With rev-vdW-DF2, we obtain for solid CCl3F3Si (SMILES FC(F)(F)[Si](Cl)(Cl)Cl) (molecular solid, C2/m, 2 f.u. per primitive cell) (remark: this method missed its lab check on differences between like compounds; this functional's sublimation energies depend on the pseudopotentials) an electronic energy change on sublimation (no vibrational terms) of 49.3 kJ/mol, a Δ$_{sub}$H at 298 K of 44.4 kJ/mol, a negative of the intermolecular lattice energy of 49.4 kJ/mol and a molecular relaxation energy (gas-phase minimum minus isolated molecule at its crystal geometry) of -0.1 kJ/mol.
Calculations on solid Zr(C5Me5)(C7H15N2)(Me)2 (C7H15N2 has SMILES CCN=C[N-]C(C)(C)C) (molecular crystal, space group P21/c, 4 formula units per primitive cell, an ordered model of a disordered crystal) with r2SCAN+rVV10//rev-vdW-DF2 (remark: the same calculation in rev-vdW-DF2 missed its lab check on differences between like compounds) yield an electronic energy change on sublimation (no vibrational terms) of 137.9 kJ/mol and a ΔH$_{sub}$(298 K) estimated as ΔE$_{static}$ − 2RT of 132.9 kJ/mol.
Calculations on the sublimation 1/2 Zn2(C6H14NO)2(Et)2(s) → ZnC8H19NO(g) (C6H14NO has SMILES CC([O-])CCN(C)C) (molecular solid, P-1, 2 f.u. per primitive cell) with PBE0-D4//rev-vdW-DF2 (remark: the same calculation in rev-vdW-DF2 missed its lab check on differences between like compounds; the volume may be wrong, to judge by measurements) yield an electronic energy change on sublimation (no vibrational terms) of 144.2 kJ/mol and a Δ$_{sub}$H at 298 K of 140.0 kJ/mol.
With rev-vdW-DF2, we obtain for solid In(C6H14NS)2Cl (C6H14NS has SMILES CN(C)CC(C)(C)[S-]) (crystal of discrete molecules, P212121, 4 f.u. per primitive cell) (remark: this method missed its lab check on differences between like compounds; this functional's sublimation energies depend on the pseudopotentials) an electronic energy change on sublimation (no vibrational terms) of 135.6 kJ/mol, a ΔH$_{sub}$(298 K) estimated as ΔE$_{static}$ − 2RT of 130.6 kJ/mol, a negative of the intermolecular lattice energy of 141.4 kJ/mol and a molecular relaxation energy (gas-phase minimum minus isolated molecule at its crystal geometry) of -5.9 kJ/mol.
With rev-vdW-DF2, we obtain for the sublimation 1/2 Ga2(OSiMe3)2H4(s) → GaC3H11OSi(g) (hypothetical molecular crystal built by substitution into the Al analogue's structure, C2/c, 2 f.u. per primitive cell) (remark: this method missed its lab check on differences between like compounds; this functional's sublimation energies depend on the pseudopotentials) an electronic energy change on sublimation (no vibrational terms) of 131.2 kJ/mol and a ΔH$_{sub}$(298 K) estimated as ΔE$_{static}$ − 2RT of 126.2 kJ/mol.
With r2SCAN-D4//rev-vdW-DF2, we obtain for solid Ti(C8H14NO2)2(OiPr)2 (C8H14NO2 has SMILES CCN(CC)C(=O)C=C(C)[O-]) (hypothetical molecular crystal built by substitution into the Zr analogue's structure, P21/c, 4 f.u. per primitive cell) (remark: the same calculation in rev-vdW-DF2 missed its lab check on differences between like compounds) an electronic energy change on sublimation (no vibrational terms) of 156.4 kJ/mol, a ΔH$_{sub}$(298 K) estimated as ΔE$_{static}$ − 2RT of 151.4 kJ/mol and a static sublimation energy (D4 dispersion term only) of 97.9 kJ/mol.
Calculations on solid Sn(C9H15N2Si)Cl3 (C9H15N2Si has SMILES Cc1cccc([N-][Si](C)(C)C)n1) (molecular crystal, space group P-1, 4 formula units per primitive cell) with PBE0-D4//rev-vdW-DF2 (remark: the same calculation in rev-vdW-DF2 missed its lab check on differences between like compounds) yield an electronic energy change on sublimation (no vibrational terms) of 112.9 kJ/mol, a ΔH$_{sub}$(298 K) estimated as ΔE$_{static}$ − 2RT of 107.9 kJ/mol and a static sublimation energy (D4 dispersion term only) of 118.5 kJ/mol.
Calculations on solid Al(C16H27N2)(Me)2 (C16H27N2 has SMILES CC(C)(C)C[N-]c1ccccc1NCC(C)(C)C) (molecular solid, P-1, 2 f.u. per primitive cell) with rev-vdW-DF2 (remark: this method missed its lab check on differences between like compounds; this functional's sublimation energies depend on the pseudopotentials) yield an electronic energy change on sublimation (no vibrational terms) of 132.2 kJ/mol, a ΔH$_{sub}$(298 K) estimated as ΔE$_{static}$ − 2RT of 127.3 kJ/mol, a negative of the intermolecular lattice energy of 137.1 kJ/mol and a molecular relaxation energy (gas-phase minimum minus isolated molecule at its crystal geometry) of -4.9 kJ/mol.